- Hf1 Mg1 Sc1, (100) film, ca. 8 Å thick, outermost magnesium exchanged for zinc: HSE12+SOC calculated bandgap 0.0 eV
- Au1 Pd4 Pt3 (space group C2/m), neutral Vac_Pt (next to 8 Pd and 4 Pt), relative to the pure elements, supercell of 32 atoms: PBEsol E_f 1.5 eV
- Au6 Co1 Mn1 Pd1 (space group Cm): PBEsol E_f 0.0 eV per atom
- Al8 Mo3 (space group C2/m): HSE06 (remark: doubtful) calculated minimum vertical band gap 0.555 eV
- Au1 Pd5 V2 (space group I4/mmm): HSEsol (remark: not the ground state) calculated bandgap 0.0 eV
- Nb1 Sn1 Ti1 V1 (space group F-43m), (110) facet, 9.1 Å thick film: GAM (remark: doubtful) magnetic moment 0.2 μ_B/atom
- Rh3 Si1 (space group I4/mcm), (101) facet, 8.6 Å thick film: r2SCAN mean distance to the closest neighbouring atom 2.393 Å, film thickness measured between the outermost atomic centers 6.877 Å, closest atom–atom distance 2.345 Å
- Bi1 La2 N1 (space group P4/nmm), (100) facet, 9.5 Å thick film: r2SCAN surface energy 0.8 J/m2
- Al2 La1 Y4, (11-20) film, ca. 8 Å thick, in the ordered crystal's own setting, outermost Al sites occupied by Cd: PBEsol near-Fermi-level density of states (DOS, window half-width ≈ 0.2 eV) 1.198 states/eV per atom
- Mo3 Se8 Ta1 (space group P-6m2), Br_Se (site 4 of 4), 1-in-24 replacement: LDA (remark: doubtful: it includes the strain energy of another functional's geometry) ΔE_sub 0.7 eV
- SrSn2Te3 (space group C2/m), (010) surface, 13.7 Å film: r2SCAN+SOC CBM depth below vacuum 4.8 eV
- La2Cu3Si (space group P63/mmc), (10-10) surface, 14.3 Å film: HSE06 WF 2.6 eV